{"formula": "AgAs2Na5", "sg": "R-3m, no. 166", "xc": "DFT-PBEsol", "elastic Debye temperature [K]": 211.4}